First-principles data

Compound & Space group & Case & Method & Result & measured \\
\hline
Cu2CdSiS4 & Pmn21 & on the r2SCAN structure & r2SCAN0 & calculated bandgap energy 3.27 eV & band gap = 2.45 eV (wurtz-stannite, 300 K, indirect) \\
InTi$_2$C & P6$_3$/mmc & - & B3LYP & C$_{33}$ 251 GPa; C$_{44}$ 83.0 GPa; C$_{66}$ 113 GPa & - \\